DFT results

Crystal & System & Theory & Remark & Result \\
\hline
H–Si(110) (every top-layer Si singly H-terminated) & reaction AsH3 → AsH2* + H* (opening one of the surface's Si-Si bonds), 1.25 nm² cell & HSE06-D3(BJ)//r²SCAN+rVV10 & r2SCAN+rVV10 missed its lab check on barriers & activation energy from the adsorbed state 2.03 eV; ETS relative to the separated reactants 1.80 eV \\
a-SiO2 with a surface OH coverage of 4.1 per nm² & reaction C8H11O2Si* + H2 → C8H12O2Si + H* at a full inhibitor layer of trimethoxy(phenyl)silane (bound by SiPh(OMe)3 + H* → SiC8H11O2* + CH4O; 2.1 per nm²), 1.45 nm² cell & ωB97M-V//r²SCAN+rVV10 & r2SCAN+rVV10 missed its lab check on layers' densities and losses; one patch of a glass that a learned potential made; the slab has a lower form & activation energy from the adsorbed state 2.73 eV; ETS relative to the separated reactants 2.68 eV; adsorbed-product state energy with respect to the isolated reactants 1.16 eV; reaction energy between isolated reactants and isolated products 2.01 eV; ΔE_des (gaseous product) 0.85 eV \\